DFT results

At the PET-OMat-S (machine-learned potential) level, Ga3Al5B2As10 (R3m) shows a V/N of 21.7 Å^3/atom.
At the GGA-PBEsol level, the (11-20) facet of Bi2ZnCdK2 (P-6m2) (t_film = 9.6 Å) shows a VBM depth below vacuum of 3.86 eV.
According to DFT-LDA, the neutral Al vacancy (next to 2 As and 2 P) in Al2In2P3As (Amm2) (32-atom supercell) (remark: doubtful: the moment doesn't fit the electron count, so bands are partly filled on this k-mesh) has a net spin magnetic moment per cell of 0.761 μB and a largest local spin magnetic moment μ_spin of 0.141 μB.
According to GGA-PBE, a neutral B interstitial defect in trinickel silicide (Ni3Si) (Pm-3m) (Si-rich case, periodic cell with 32 atoms) has a defect formation energy of 1.04 eV.
At the DFT-LDA level, the neutral S vacancy in defect chalcopyrite cadmium aluminum sulfide (I-4) (35-atom supercell, referenced to the pure elements) (remark: doubtful: it includes the strain energy of another functional's geometry) shows a defect formation energy of 3.59 eV.
At the PBE0@PBE level, an In substitutional on Al in Al4ZnMgO8 (I-4m2) (sublattice concentration 1/8) shows a calculated width of the largest electronic gap close to EF of 6.071 eV and a calculated E_gap (HOMO-LUMO) of 6.071 eV.
At the DFT-LDA level, AlInO3 (C2/m) shows a density ρ of 5.934 g/cm³, an avg. NN distance rNN of 1.911 Å, a lattice parameter a of 11.13 Å, a unit-cell edge length b of 3.027 Å, a c of 6.494 Å and an angle β between the conventional lattice vectors a and c of 103.9 °.
At the GGA-PBE level, the neutral Mo vacancy (next to 2 Mo, 1 S and 5 Te) in a sheet of Mo4SSeTe6 (24-atom supercell, referenced to the pure elements) (remark: doubtful: it includes the strain energy of another functional's geometry) shows a defect formation energy of 1.62 eV.
At the GGA-PBEsol level, a neutral Tl antisite on the Se site in thallium bismuth diselenide (TlBiSe2) (R-3m) (28-atom supercell, +1.2% in-plane biaxial strain, (0001)-oriented in the ordered crystal's frame) shows an average outward breathing displacement of the defect's nearest neighbours of 0.066 Å and a largest displacement of a host atom of 0.133 Å.
At the GGA-PBEsol level, Si substituting for As (next to 4 Al) in GaAl2PAs2 (P3m1) (1 in 8) shows a calculated width of the largest electronic gap close to EF of 0.919 eV and a calculated E_gap (HOMO-LUMO) of 0.000 eV.
According to PET-OMAD-S (machine-learned potential), PbSiGe2 (Cm) has a V/N of 25.9 Å^3/atom.
According to GGA-PBEsol, a Sn substitutional on Ga (site 3 of 3) in AlGaAs2 (P3m1) (sublattice concentration 1/9) has a substitution energy of 1.17 eV.
At the GGA-PBEsol level, CdMg3H6F2 (Amm2) shows a ΔHf of -0.87 eV atom⁻¹.
At the r²SCAN+D3(BJ) level, the (100) facet of triclinic copper(II) metavanadate (t_film = 13.3 Å) (remark: doubtful) shows a largest local spin magnetic moment μ_spin of 0.634 μB.
At the PBE+D3(BJ) level, HgCdPCl (R3m) shows an incompressibility of 30 GPa.
According to HSE06@PBE, PtHfS4 (P2/m) has a calculated band-gap energy of 1.29 eV.